Calculated properties

Compound & Space group & Case & Theory & Remark & Result \\
\hline
Zr3As2 & Pnma & (001) surface, 10.1 Å film & r2SCAN+D3(BJ)-ATM & - & average DOS within approximately ±0.2 eV of the Fermi level 0.700 states/eV per atom \\
LaHf2Ir2 & I4/mmm & (100) surface, 8.9 Å film & mTASK & - & average DOS within approximately ±0.2 eV of the Fermi level 1.072 states/eV per atom \\
MoNbSe3Te & Pmn2_1 & two-dimensional (2D) nanosheet, 3 layers & r2SCAN+D3(BJ) & - & average DOS within approximately ±0.2 eV of the Fermi level 0.732 states/eV per atom \\
Bi3Pd2Sr2 & - & slab model of the (100) surface, about 11 Å thick (on the ordered crystal's own axes), with P for the outermost Bi & LDA & doubtful & average DOS within approximately ±0.2 eV of the Fermi level 0.328 states/eV per atom \\
FePd2Zn & - & slab model of the (110) surface, about 8 Å thick, with Ga for the outermost Zn & r2SCAN & doubtful & average DOS within approximately ±0.2 eV of the Fermi level 0.564 states/eV per atom; spin polarization near the Fermi level -51.13 % \\
AlTa3 & - & slab model of the (010) surface, about 10 Å thick (on the ordered crystal's own axes), with Ga for the outermost Al & HSE06 & - & average DOS within approximately ±0.2 eV of the Fermi level 0.517 states/eV per atom \\
Ni2PdPt (11-20) surface & R-3m & 4.0 Å film & PBEsol & - & average DOS within approximately ±0.2 eV of the Fermi level 1.815 states/eV per atom; spin polarization near the Fermi level -73.97 %; maximum spin magnetic moment on a single atom 0.920 Bohr magnetons \\
CHf2Sb & R-3m & - & HSE06 & - & average DOS within approximately ±0.2 eV of the Fermi level 0.397 states/eV per atom; ⟨v_F⟩ 6.358 10⁵ m/s \\
CuPd2Sc3 & P4/mmm & - & r2SCAN+D3(BJ) & - & average DOS within approximately ±0.2 eV of the Fermi level 0.611 states/eV per atom \\
GaPd2Y (110) surface & Pnma & 7.6 Å film & r2SCAN+SOC & - & average DOS within approximately ±0.2 eV of the Fermi level 0.485 states/eV per atom \\
Mg2YPd4Al & R-3m & (11-20) surface, 6.8 Å film & r2SCAN & - & average DOS within approximately ±0.2 eV of the Fermi level 0.453 states/eV per atom \\
C2NTi3 (010) surface & Immm & 4.3 Å film & HSE06 & - & average DOS within approximately ±0.2 eV of the Fermi level 0.199 states/eV per atom \\
Ga3Ir2Mg3Rh (10-10) surface & P-62m & 6.3 Å film & PBEsol & - & average DOS within approximately ±0.2 eV of the Fermi level 0.421 states/eV per atom \\
GeMoO2 (11-20) surface & R-3m & 8.4 Å film & r2SCAN+rVV10 & - & average DOS within approximately ±0.2 eV of the Fermi level 0.278 states/eV per atom \\
NiRuSc2 (110) surface & P4/mmm & 13.5 Å film & PBEsol & - & average DOS within approximately ±0.2 eV of the Fermi level 0.574 states/eV per atom \\
Al3Mn (100) surface & P4_2/mnm & 12.4 Å film & HSE06 & - & average DOS within approximately ±0.2 eV of the Fermi level 0.285 states/eV per atom; spin polarization near the Fermi level 22.25 %; maximum spin magnetic moment on a single atom 4.253 Bohr magnetons \\
AuSrZn3 & I4mm & - & HISS & - & average DOS within approximately ±0.2 eV of the Fermi level 0.441 states/eV per atom \\
Ca4FeO5 (110) surface & I4/m & 10.4 Å film & r2SCAN+rVV10 & - & average DOS within approximately ±0.2 eV of the Fermi level 0.155 states/eV per atom; spin polarization near the Fermi level -59.82 % \\
CrW & Imma & - & HSE06 & - & average DOS within approximately ±0.2 eV of the Fermi level 0.366 states/eV per atom; ⟨v_F⟩ 7.283 10⁵ m/s \\
Si4Sr5 & C2/m & - & r2SCAN & - & average DOS within approximately ±0.2 eV of the Fermi level 0.343 states/eV per atom \\
α-titanium (10-11) surface & - & 19.8 Å film & LDA & - & average DOS within approximately ±0.2 eV of the Fermi level 1.472 states/eV per atom \\
BaCuSi & P4/nmm & - & rev-vdW-DF2 & - & average DOS within approximately ±0.2 eV of the Fermi level 0.534 states/eV per atom \\
GeLaTa (100) surface & P4/nmm & 4.0 Å film & PBEsol & - & average DOS within approximately ±0.2 eV of the Fermi level 0.983 states/eV per atom \\
CaGaRhSr (11-20) surface & R3m & 4.3 Å film & HSE06 & doubtful & average DOS within approximately ±0.2 eV of the Fermi level 0.513 states/eV per atom \\